Simulation summary

tetragonal (P42/nmc) Hf0.5Zr0.5O2 with Er on 6.25% of the cation sites and compensating vacancies on 1.56% of the O sites (clamped to the polar phase's (111) plane at 0% biaxial strain, in its own lowest orientation, one quasi-random Hf15Zr15Er2O63 cell) was studied in r²SCAN+rVV10 (remark: this method missed its lab check), where its tr(ε^S)/3 (static, relative) equals 45.0, its out-of-plane static dielectric constant (constant strain, fourfold axis ~55° from the surface normal) equals 45.3, its lowest eigenvalue of the clamped static dielectric tensor equals 20.2, its middle eigenvalue of the static dielectric tensor at fixed strain equals 52.4 and its largest principal static relative permittivity ε^S equals 62.5.
gaseous Rh(allyl)⁺ (doublet, cation of: (allyl)rhodium) was studied in ωB97X-D3(BJ), where its zero-point vibrational energy (ZPVE) equals 1.944 eV.